Simulation summary

r2SCAN ΔSCF on r2SCAN+rVV10 geometries predicts that a surface N atom (bonded to H and Si, and to Hf of the adsorbate; level with the adsorbate-free surface's top heavy atom) beside the adsorbed product of the step N-H* + N-HfCl3* → (N)2HfCl2* + HCl (earlier: HfCl4 binds at N-H and loses Cl as HCl) on β-Si₃N₄(0001) slab terminated by 6.0 NH₂ and 6.0 NH per square nanometer of surface (adsorbate coverage of 0.67 per nm²) (remark: its lab check passed, but had no case like this; the product may have lower forms) has a BE(N 1s) relative to E_vac of the surface prior to adsorption (single-line experimental calibration) of 400.80 eV, a XPS chemical shift of N 1s from the substrate component of 0.38 eV, a ΔBE_initial(N 1s) vs. substrate peak of 0.24 eV and a final-state contribution to the N 1s core-level shift relative to the substrate peak of 0.14 eV. r2SCAN ΔSCF on r2SCAN+rVV10 geometries gives an N atom (in C4H12NSi; bonded to 2 C and Si, and to Si of the surface) of reacted SiMe2(NMe2)2 (split into C4H12NSi (on Ge and Si) and C2H6N (on Si)) on bare Si₀.₅Ge₀.₅(100) slab with surface dimers buckled in a p(2 × 2) pattern (adsorbate coverage of 0.82 per nm²) (remark: its lab check passed, but had no case like this; one random arrangement of the alloy; other products may be lower) a BE(N 1s) relative to E_vac of the surface prior to adsorption (single-line experimental calibration) of 405.15 eV.